DFT results

When Ce2 O42 Ta5 Tc2 Y15 (P1, triclinic) is calculated with r2SCAN (remark: the magnetic order is undecided), the net magnetization is 0.1 μ_B/atom.
We ran r2SCAN+U on O2 Ti1 (Cmcm, orthorhombic) and found that its net magnetization is 0.0 μ_B/atom.
We ran r2SCAN+rVV10 on CdBeS2 (I-42d) and found that its net magnetization is 0.0 μ_B/atom.
We ran r2SCAN+D4 on Sb16 Te3 (R$\bar{3}$m, rhombohedral) and found that its net magnetization is 0.0 μ_B/atom.
When Zn30OTe23S6 (P1) is calculated with HSEsol, the net magnetization is 0.0 μ_B/atom.
When Ni1 P1 Si1 (P2$_1$3, cubic) is calculated with r2SCAN, the net magnetization is 0.0 μ_B/atom.
We ran r2SCAN+rVV10 on La4LuON4 (C2/m) and found that its net magnetization is 0.0 μ_B/atom.
When YHf4Ta4N10 (P2/m) is calculated with r2SCAN, the net magnetization is 0.0 μ_B/atom.
When Li2PdGa (F-43m) is calculated with r2SCAN, the net magnetization is 0.0 μ_B/atom.
When Ba2 O3 Pt1 Sc1 (P4/nmm, tetragonal) is calculated with r2SCAN, the net magnetization is 0.0 μ_B/atom.
When Cu4 Mg1 Zr1 (F$\bar{4}$3m, cubic) is calculated with LDA, the net magnetization is 0.0 μ_B/atom.
We ran r2SCAN on N14 Sc8 Ti7 (R$\bar{3}$m, rhombohedral) and found that its net magnetization is 0.0 μ_B/atom.
We ran r2SCAN on Zr32O9N27 (R-3m) and found that its net magnetization is 0.0 μ_B/atom.
When Ga4 Tm1 Zr1 (C2/m, monoclinic) is calculated with r2SCAN (remark: 4f moments left out), the net magnetization is 0.0 μ_B/atom.
We ran r2SCAN+rVV10 on Mg5Sn3P6Te2 (I-43m) and found that its net magnetization is 0.0 μ_B/atom.
We ran HSE06 on As1 Bi1 Ni1 O5 (P$\bar{1}$, triclinic) and found that its net magnetization is 0.0 μ_B/atom.
We ran HSE06 on Ru2ZrGe (Fm-3m) and found that its net magnetization is 0.0 μ_B/atom.
When LiTiVO4 (Imma) is calculated with r2SCAN, the net magnetization is 0.0 μ_B/atom.
We ran r2SCAN on Bi25 O40 V1 (C2, monoclinic) and found that its net magnetization is 0.0 μ_B/atom.
We ran PBE0 on Ba23 Ni1 O30 Sr6 (P1, triclinic) (remark: the magnetic order is undecided) and found that its net magnetization is 0.0 μ_B/atom.
When Mg1 Sb2 Tm6 (P$\bar{6}$2m, hexagonal) is calculated with r2SCAN (remark: 4f moments left out; the magnetic order is undecided), the net magnetization is 0.0 μ_B/atom.
When F1 Hf16 Ir1 O47 Ti7 (Amm2, orthorhombic) is calculated with r2SCANh, the net magnetization is 0.0 μ_B/atom.
When B4 Ga3 O12 Tl1 (R$\bar{3}$c, rhombohedral) is calculated with r2SCAN+rVV10, the net magnetization is 0.0 μ_B/atom.
We ran r2SCAN+rVV10 on Cu2NiHfTe8 (P-3m1) and found that its net magnetization is 0.0 μ_B/atom.
We ran LDA on RhPt5Ge2 (Cm) and found that its net magnetization is 0.0 μ_B/atom.
When C1 Lu2 Sc2 Si2 (I4/mmm, tetragonal) is calculated with r2SCAN, the net magnetization is 0.0 μ_B/atom.
We ran r2SCAN on K2 S4 W3 (Pm$\bar{3}$m, cubic) and found that its net magnetization is 0.0 μ_B/atom.
We ran r2SCAN+rVV10 on PtSnS (Pca21) and found that its net magnetization is 0.0 μ_B/atom.
We ran r2SCAN+U on Ga3 Li1 Ni8 O16 (Pm, monoclinic) and found that its net magnetization is 0.2 μ_B/atom.
We ran r2SCAN on Ca6 In3 Mg20 (R$\bar{3}$m, rhombohedral) and found that its net magnetization is 0.0 μ_B/atom.
When Cs3 Sb4 Sn2 Ta18 W12 (C2/m, monoclinic) is calculated with r2SCAN+rVV10, the net magnetization is 0.0 μ_B/atom.
When Ag1 Ga3 Te5 (P2$_1$3, cubic) is calculated with r2SCAN+rVV10, the net magnetization is 0.0 μ_B/atom.